DFT (r2SCAN) run on B2 RuV (110) surface, 4.2-Å-thick slab finished: mean distance to the nearest neighbour = 2.471 Å, distance between the film's outermost nuclei = 2.130 Å, shortest distance between two atoms = 2.471 Å
hybrid DFT (HSE06) run on TlAuS2 (100) surface (No. 127), 3.7-Å-thick slab finished: mean distance to the nearest neighbour = 2.555 Å, distance between the film's outermost nuclei = 1.656 Å, shortest distance between two atoms = 2.350 Å
DFT (r2SCAN) run on Pd2PtY3Mg3 (10-10) surface (No. 189), 19.0-Å-thick slab finished: mean distance to the nearest neighbour = 2.823 Å, distance between the film's outermost nuclei = 17.62 Å, shortest distance between two atoms = 2.682 Å
DFT (PBEsol) run on Au2BaP4 (100) surface (No. 70), 8.2-Å-thick slab finished: mean distance to the nearest neighbour = 2.375 Å, distance between the film's outermost nuclei = 7.401 Å, shortest distance between two atoms = 2.145 Å